Sn2ReWS8, sheet by PET-OMat-S (machine-learned potential) -> E_mix (reference: SnReS4 and SnWS4 sheets of the same type) -4.437 meV atom⁻¹